Computed values

crystal	system	functional	remark	result
amorphous SiO₂ with 4.1×10¹⁴ OH/cm²	reaction O-H* + ZrCl4 → O-ZrCl3* + HCl, A = 1.45 nm² per cell	HSE06-D3(BJ)//r²SCAN+rVV10	r2SCAN+rVV10 missed its lab check on barriers; one patch of a glass that a learned potential made; the slab has a lower form	ΔE‡ (from the adsorbed state) 0.64 eV; transition-state energy relative to the separated reactants -0.72 eV
otherwise H-passivated Si(001)-2×1 surface with rebonded SB steps	reaction GeH4(g) → GeH3* + H* (dissociative adsorption) at the two atoms of the upper terrace's last dimer (bare Si and bare Si), A = 4.73 nm² per surface cell	r²SCAN+rVV10	this method missed its lab check on barriers	transition-state energy relative to the adsorbed state 0.24 eV; transition-state energy relative to the separated reactants 0.04 eV; energy barrier of the reverse step 2.42 eV; max(Ej − Ei) over all states i and later states j of the reaction path 0.24 eV